DFT results

Q: What does PBEsol give for a neutral hydrogen interstitial defect in Al4TaTi3 in C2/m, #12 (32-atom cell)?
A: The DOS near E_F (about ±0.4 eV) is 0.714 states/eV per atom.

Q: What does r2SCAN give for a germanium atom occupying an aluminum lattice site (next to 4 Ag and 8 Al) in Al3AgNi in I4mm, #107 (1 in 15)?
A: The DOS near E_F (about ±0.4 eV) is 0.377 states/eV per atom.

Task: estimate the PBEsol result for ordered Sn0.1875Ge0.1875Si0.625 in Cm, #8.
Answer: DOS near E_F (about ±0.4 eV) 0.087 states/eV per atom

Task: estimate the PBEsol result for SnIr2LaSb in Cmme, #67.
Answer: DOS near E_F (about ±0.4 eV) 0.622 states/eV per atom

Task: estimate the r²SCAN+rVV10 result for Ag substituting for Pd in PdAu2Sn3 in R-3c (1 in 4).
Answer: DOS near E_F (about ±0.4 eV) 0.334 states/eV per atom

Task: estimate the r²SCAN+D3(BJ)-ATM+SOC result for a neutral Au vacancy (12-fold site) in LaAu9Zn3 in P-1 (26-atom cell).
Answer: DOS near E_F (about ±0.4 eV) 0.331 states/eV per atom

Task: estimate the r²SCAN+SOC result for a chromium atom occupying a molybdenum lattice site (site 4 of 5) in ordered W0.375Mo0.625 in Pmm2, #25 (10% Cr).
Answer: DOS near E_F (about ±0.4 eV) 0.503 states/eV per atom

Q: What does mBEEF give for a neutral aluminum interstitial in ordered Ga0.4Al0.6 in R-3m, #166 (65-atom cell)?
A: The DOS near E_F (about ±0.4 eV) is 0.356 states/eV per atom.